DFT results

α-quartz SiO2(0001) with 9.7 × 10¹⁴ F atoms/cm², etch step (*O)SiF3 + CF2(g) → SiF3-CF2-*O (CF2 inserting into the Si-O back bond; once the site has reacted with 1 HF), 1.44 nm² cell | HSE06-D3(BJ)//r2SCAN+rVV10 (remark: one edge is a state of the slab's back) | calculated E_gap (thin slab, incl. surface states, before reaction) 7.74 eV | vacuum-aligned HOMO level of the starting slab -10.19 eV | slab LUMO energy vs. vacuum before the reaction step -2.46 eV | calculated thin-slab band gap including surface states at the transition state 6.97 eV | calculated electronic gap of the thin slab model with surface-bound products, counting surface states 7.35 eV
H-covered Si(111) with one adatom bound to each topmost Si, etch step (*Si)GeH2F + H2O(g) → *SiH + GeH2F(OH)(g) (H2O breaking the last Ge-Si back bond), 1.15 nm² cell | HSE06-D3(BJ)//r2SCAN+rVV10 (remark: its k-points omit Γ, so the gap may be too wide) | calculated E_gap (thin slab, incl. surface states, before reaction) 1.85 eV | vacuum-aligned HOMO level of the starting slab -5.49 eV | slab LUMO energy vs. vacuum before the reaction step -3.63 eV | calculated thin-slab band gap including surface states at the transition state 1.85 eV | calculated band gap Eg of the thin slab after reaction (surface states included, any gas-phase product removed) 1.85 eV | highest occupied energy level of the slab relative to vacuum after the reaction step and removal of any gaseous product -5.27 eV